{"formula": "monoclinic hafnium oxide", "sg": "P2₁/c", "case": "W_Hf-V_Hf complex, charge -1, spin 1/2, about C1 symmetry, nucleus: Hf with 7 O at 2.04 to 2.26 Å, 4.28 Å from the atom with the most spin", "xc": "HSE06", "remark": "this charge is never the stable one; the isotropic part lacks core polarization", "principal ¹⁷⁷Hf hyperfine value (smallest in size) [MHz]": 1.33, "principal ¹⁷⁷Hf hyperfine value (middle in size) [MHz]": 1.38, "principal ¹⁷⁷Hf hyperfine value (largest in size) [MHz]": 2.48}